Within DFT (PBEsol), FeCd2Ag (P4/mmm) (+3% biaxial strain in the (001) plane, other dimensions held) is found to have a DOS within ~0.2 eV of EF of 0.603 states/eV per atom, a Fermi-surface average of vF of 5.017 10⁵ m/s, a spin polarization P close to the Fermi level of -45.69 %, a largest atomic spin magnetic moment of 2.737 Bohr magnetons, an energy relative to the unstrained structure of 17.59 meV/atom and a ⟨σ∥⟩ (tension positive) of 5.448 GPa. Sc3YAl2N6 (P-3m1) was studied in PET-OMAD-S (machine-learned potential), where its volume equals 10.7 Å³/atom.